{"compound": "FeLa2NaO6", "space_group": "R-3, rhombohedral", "system": "substitutional Zr impurity at the La site, 1 of 6 replaced", "method": "DD-r²SCANH", "remark": "doubtful", "theoretical widest gap near the Fermi level [eV]": 0.942}
{"compound": "La4HfAs5", "space_group": "I4", "system": "(100) surface, 9.4 Å film", "method": "MS1", "density of states within about 0.2 eV of the Fermi level [states/eV per atom]": 0.372}
{"compound": "(11-20) Sn2Pb3STe4 surface", "space_group": "R3m, rhombohedral", "system": "t_film = 6.7 Å", "method": "PBEsol", "electron affinity [eV]": 4.11}
{"compound": "CrCu2Se4", "system": "two-dimensional (2D) nanosheet", "method": "HSE06", "electron affinity [eV]": 4.45}
{"compound": "HgCd7Se7Te", "space_group": "P3m1, trigonal", "system": "neutral antisite Hg on the Se sublattice (site 6 of 7), 48-atom cell, chemical potentials of the pure elements", "method": "r2SCAN", "remark": "doubtful", "defect formation energy [eV]": 3.50}
{"compound": "(100) Al3Ag7 surface", "space_group": "P-1, triclinic", "system": "t_film = 7.8 Å", "method": "PBEsol", "surface energy [J/m2]": 1.23}
{"compound": "(110) Al4Cu3Mn surface", "space_group": "P4/mmm, tetragonal", "system": "t_film = 8.2 Å", "method": "SevenNet-l3i5 (machine-learned potential)", "surface energy [J/m2]": 1.32}
{"compound": "α-V2Zn3O8", "system": "substitutional Ge impurity at the vanadium site, 1 of 4 replaced", "method": "PBEsol", "substitution energy [eV]": 4.54}
{"compound": "MoWO6", "space_group": "P4mm", "system": "V substituting for W, 1 in 4", "method": "r2SCAN", "lattice constant a [Å]": 5.265, "lattice constant c [Å]": 4.042, "mean distance from the doped site to its 5 nearest neighbours [Å]": 1.821, "change in volume per atom [%]": -0.443}
{"compound": "Co4Fe4Si3Ge", "space_group": "Pm, monoclinic", "method": "r2SCAN", "energy of formation [eV/atom]": -0.20}
{"compound": "(110) Ba2Se3 surface", "space_group": "I41md, tetragonal", "system": "t_film = 6.4 Å", "method": "r2SCAN", "ionization energy [eV]": 4.23}
{"compound": "hexagonal LiKSO4", "system": "substitutional Cl impurity at the O site (2-fold site), 1 of 24 replaced", "method": "HSE06", "theoretical widest gap near the Fermi level [eV]": 2.733, "theoretical gap between filled and empty levels [eV]": 2.495, "net spin moment of the cell [μB]": 1, "largest spin moment on one atom [μB]": 0.161}
{"compound": "IrCa3Ba", "space_group": "R-3m, rhombohedral", "system": "substitutional K impurity at the Ba site, 1 of 7 replaced", "method": "MACE-MPA-0 (machine-learned potential)", "substitution energy [eV]": 0.15}
{"compound": "CaLi2Ge", "space_group": "Fm-3m, cubic", "method": "r2SCAN", "volume [Å³/atom]": 17.9}
{"compound": "YPd3Au4", "space_group": "Immm", "method": "PET-OMat-S (machine-learned potential)", "remark": "without LO-TO splitting", "top optical phonon [cm-1]": 175}
{"compound": "AgZnCuY3", "space_group": "I4/mmm, tetragonal", "method": "PET-OMAD-S (machine-learned potential)", "energy of formation [eV/atom]": -0.31}
{"compound": "Mo3NbTa4", "space_group": "Pmmm, orthorhombic", "method": "PBEsol", "density of states within about 0.4 eV of the Fermi level [states/eV per atom]": 0.918}
{"compound": "Sn3Ge5", "space_group": "Fmm2, orthorhombic", "system": "substitutional Sb impurity at the Ge site (site 2 of 3), 1 of 20 replaced", "method": "r2SCAN", "density of states within about 0.4 eV of the Fermi level [states/eV per atom]": 0.135}
{"compound": "orthorhombic Cu2GeSe3", "space_group": "Imm2", "method": "OFR2", "density of states within about 0.4 eV of the Fermi level [states/eV per atom]": 0.199}
{"compound": "InCl3", "space_group": "C2/m, monoclinic", "method": "vdW-DF-C09", "shear modulus (Hill average) [GPa]": 9.91, "Young's modulus (Hill average) [GPa]": 25.35, "Poisson's ratio (Hill average)": 0.279}
{"compound": "rock-salt MgSe", "space_group": "Fm-3m, cubic", "system": "substitutional C impurity at the Se site, 1 of 27 replaced", "method": "r²SCAN+D3(BJ)", "theoretical widest gap near the Fermi level [eV]": 1.688, "theoretical gap between filled and empty levels [eV]": 0.000, "measured": "undoped MgSe (zinc blende, F-43m): band gap = 4.05 eV (300 K)"}
{"compound": "Lu2CAt2", "space_group": "P-3m1, trigonal", "system": "two-dimensional (2D) nanosheet, 1-layer", "method": "rVV10", "cleavage energy [J/m2]": 0.38}
{"compound": "TiZr5N", "space_group": "Cm, monoclinic", "method": "PET-OMat-S (machine-learned potential)", "shear modulus (Hill average) [GPa]": 44.98, "Young's modulus (Hill average) [GPa]": 117.6, "highest zone-centre vibration of the computed cell [cm⁻¹]": 479.1, "energy of mixing from Zr6N and Ti6N in the P-31m structure [meV/atom]": 24.00, "Poisson's ratio (Hill average)": 0.307, "longitudinal speed of sound in a polycrystal [km/s]": 5.101}
{"compound": "SrPd4In", "space_group": "F-43m", "system": "neutral Pd-on-Sr antisite, 24-atom cell, from the pure elements", "method": "HSE06", "remark": "doubtful: it includes the strain energy of another functional's geometry", "defect formation energy [eV]": 2.21}